DFT results

compound; case; method; remark; segregation energy E_seg, referenced to the lowest-energy site in bulk Mo (negative means segregation is favorable) [eV]
oxygen interstitial in the asymmetric 61.9° (1 -5 5)/(-7 -1 1) coincidence boundary (Σ17) of bcc molybdenum; site 26 of 60, sorted from most to least stable with an ML potential, 0.71 solute atoms nm⁻²; PBEsol; not checked against measurements; -1.81